Task: estimate the LDA result for Mg3CuAl3Ge2(10-10) in P-62m (slab thickness = 17.4 Å).
Answer: work function 4.1 eV

Task: estimate the EAM (force field) result for Pt6AuCu5 in Immm.
Answer: volume 13 Å³/atom

Q: What does PBEsol give for Sc6Zn5Si in Cmmm?
A: The bulk modulus is 87 GPa.

Q: What does PET-OMat-S (machine-learned potential) give for Bi substituting for Si (site 4 of 4) in CoPd3Si4 in Pm (1 in 16)?
A: The substitution energy is 2.0 eV.

Q: What does TM give for As substituting for Ge in Y2GeO5 in C2/c (1 in 4)?
A: The net spin moment of the cell is 1 μB and the largest spin moment on one atom is 0.206 μB.

Task: estimate the optB88-vdW result for PtCu6(10-11) in R-3m (slab thickness = 10.4 Å).
Answer: density of states within about 0.2 eV of the Fermi level 0.336 states/eV per atom

Q: What does LDA give for lithium on the zinc site (Li_Zn) in Ca2Rh3Zn in R-3m (1 in every 4 substituted) (remark: doubtful: it includes the strain energy of another functional's geometry)?
A: The substitution energy is 0.9 eV.

Task: estimate the r²SCAN+rVV10 result for a neutral O interstitial in Li2CrO2F in P-3m1 (24-atom cell, from the pure elements) (remark: not the ground state).
Answer: formation energy 2.6 eV

Task: estimate the HSE06 result for MgSnP2O8 in C2/m.
Answer: lattice constant a 7.955 Å, lattice constant b 5.256 Å and lattice constant c 6.622 Å

Q: What does SG4 give for a neutral gold monovacancy (V_Au) (site 1 of 7) in Au14CuIn in Amm2 (32-atom simulation cell, with respect to the elemental phases)?
A: The formation energy is 0.7 eV.

Q: What does HISS give for Pb3Sn2SeTe4(100) in Imm2 (slab thickness = 8.9 Å)?
A: The ionization potential is 4.8 eV.

Q: What does HSE06 give for the (010) surface of La2NiRuO6 in P21/c (11.3 Å film)?
A: The magnetic moment is 0.4 μB/atom.

Q: What does r²SCAN+SOC give for zirconium on the yttrium site (Zr_Y) (next to 3 Bi, 2 Ga and 10 Y) in Y10Ga3Bi3 in P-62m (1 in every 20 substituted) (remark: doubtful: it includes the strain energy of another functional's geometry)?
A: The substitution energy is 0.9 eV.

Task: estimate the r2SCAN result for Co6Zn2CdSi3 in Cmmm.
Answer: mean distance from Cd to its 14 nearest neighbours 2.738 Å

Q: What does HSEsol give for KCaSbI6 in P312?
A: The calculated smallest direct gap is 3.205 eV.

Task: estimate the HSE06 result for TaNbV10 in C2/m.
Answer: volume 14 Å³/atom

Q: What does PET-OMat-S (machine-learned potential) give for a neutral Mo-on-Fe antisite in Hf2MoFe3 in R-3m (24-atom cell, from the pure elements) (remark: not the ground state)?
A: The formation energy is 0.6 eV.

Task: estimate the r2SCAN result for ordered CdS0.75Se0.25(010) in Pmn21 (slab thickness = 14.4 Å).
Answer: electron affinity 4.4 eV

Q: What does AM05 give for Au3SbBi2(100) in Cmcm (slab thickness = 6.8 Å) (remark: doubtful)?
A: The density of states within about 0.2 eV of the Fermi level is 0.450 states/eV per atom.

Task: estimate the PBEsol result for ScRuPtSn in I-4m2.
Answer: lowest optical phonon at the zone centre (negative if imaginary) 121.0 cm⁻¹

Task: estimate the r2SCAN result for BaIn4Ge2(001) in P42/mnm (slab thickness = 4.5 Å).
Answer: mean distance to the nearest neighbour 2.831 Å, distance between the film's outermost nuclei 2.635 Å and shortest distance between two atoms 2.732 Å

Task: estimate the HSE12s result for hexagonal TiB2(10-11) (slab thickness = 6.1 Å) (remark: doubtful: it includes the strain energy of another functional's geometry).
Answer: surface energy 3.4 J/m2

Q: What does r2SCAN give for CaPtPdIn in F-43m?
A: The lattice constant a is 6.715 Å, the density is 10.01 g/cm³, the mean distance to the nearest neighbour is 2.908 Å and the shortest distance between two atoms is 2.908 Å.

Q: What does vdW-DF-cx give for boron on the germanium site (B_Ge) in ZnGeO3 in Pnma (B doping level: 12.5%)?
A: The net spin moment of the cell is 0.998 μB and the largest spin moment on one atom is 0.422 μB.

Task: estimate the HSE06 result for MnCo4 in I4/m (remark: doubtful: it includes the strain energy of another functional's geometry).
Answer: formation energy -0.1 eV/atom

Task: estimate the r2SCAN result for the (110) surface of BaSr4Ca8 in C2/m (15.5 Å film).
Answer: surface energy 0.5 J/m2

Task: estimate the PBEsol result for sulfur on the fluorine site (S_F) in CsSrF3 in Pm-3m (1 in every 21 substituted).
Answer: calculated widest gap near the Fermi level 3.946 eV and calculated gap between filled and empty levels 0.391 eV

Q: What does HISS give for a neutral interstitial boron atom (B_i) in La2Ir3CuP4 in P-4m2 (30-atom supercell)?
A: The density of states within about 0.4 eV of the Fermi level is 0.246 states/eV per atom.

Q: What does HSE06 give for tin on the germanium site (Sn_Ge) in Zr4RhGe in I422 (1 in every 4 substituted)?
A: The density of states within about 0.4 eV of the Fermi level is 0.757 states/eV per atom.

Q: What does PBEsol give for indium on the tin site (In_Sn) in NiAs-type SnCu (In doping level: 25%)?
A: The density of states within about 0.4 eV of the Fermi level is 0.306 states/eV per atom.

Q: What does r2SCAN give for a neutral Pb vacancy (site 3 of 4) in Pb7SeTe6 in I4/mmm (28-atom cell)?
A: The mean outward shift of the defect site's first shell of neighbours is 0.012 Å and the largest shift of a host atom is 0.947 Å.

Q: What does r²SCAN+rVV10 give for ordered PdGe0.5Si0.5(110) in P4mm (slab thickness = 19.3 Å) (remark: doubtful: it includes the strain energy of another functional's geometry)?
A: The surface energy is 1.0 J/m2.